[PBEsol+DMFT] BaMn₂Ge₂ (No. 139), (101) surface plane, 7.7 Å film: calculated band gap = 0.0 eV
[HSE06] ScIrCoIn (No. 216): calculated band gap = 0.0 eV